Calculated properties

At the rev-vdW-DF2 level, the reaction Mo(CH2CHCH2)Cp(CO)2* → MoCp(CO)2* + CH2CHCH2* on Mo(321) precovered with 6.6 CO per nm² (1.67 nm² cell) (remark: this method missed its lab check on clean surfaces' barriers; the barrier may be far too high, as the path may not begin at the reactant's lowest pose; the clean surface was searched harder than the layer; the saddle is mainly another motion than the bond's breaking; the clean surface's value is doubtful; it binds differently on the clean surface) shows a transition-state energy relative to that on the clean surface, both referenced to the gas phase of 1.97 eV.
At the r2SCAN ΔSCF on r2SCAN+rVV10 geometries level, an O atom (bonded to C, and to Mg of the surface; one of 2 alike) of intact adsorbed CoCp(CO)2 on bare MgO(100) (coverage 0.71 per nm²) (remark: not checked against measurements) shows an initial-state part of the O 1s shift (relative to O bonded to C in gaseous CoCp(CO)2) of 0.62 eV.
At the ωB97M-V/SMD//B3LYP-D4 with no outer waters level, aqueous [Pt(C2H3O2)(OH)3(H2O)2] (octahedral, singlet, ligand bound by 1 carboxyl O; ligand, in any protonation state: acetate) shows an E(HOMO) of -10.213 eV, an orbital energy of the possibly diffuse LUMO of 0.178 eV, an implicit solvation energy of -121.0 kJ/mol and a dipole moment of 3.80 D.
At the r2SCAN+rVV10 level, the reaction O-H* + VCl4 → O-VCl3* + HCl (first ligand exchange) on hydroxylated α-Al2O3(0001), with 15.3 bridging OH per nm² (1.37 nm² cell) (remark: other bonds change too) shows a V-O bond length of the newly formed bond in the product of 1.76 Å.